At the PBEsol on HSE06 geometries level, As on Si's site next to vanadium (V, which isn't a vacancy) on Si's site in 4H-SiC (space group P63mc) (4H polytype, charge +1, spin 1/2, on the hexagonal site of Si and the quasi-cubic site of Si, about Cs symmetry, nucleus: C with 3 Si at 1.86 to 1.89 Å and 1 V at 1.94 Å, 1.94 Å from the atom with the most spin, mean of 2 alike) shows an isotropic ¹³C hyperfine coupling a of -13.2 MHz, an axial ¹³C hyperfine coupling b (A∥ = a + 2b) of 0.69 MHz and a net spin on the atom (in its Voronoi cell) of -0.010 electrons.

According to PBEsol on HSE06 geometries, an Al-vacancy complex in cubic diamond (carbon) (charge 0, spin 1/2, about Cs symmetry, nucleus: C with 3 C at 1.50 to 1.52 Å and 1 Al at 2.02 Å, 3.0 Å from the atom with the most spin, mean of 2 alike) has an isotropic ¹³C hyperfine coupling a of 13.1 MHz, an axial ¹³C hyperfine coupling b (A∥ = a + 2b) of 5.14 MHz and a net spin on the atom (in its Voronoi cell) of 0.042 electrons.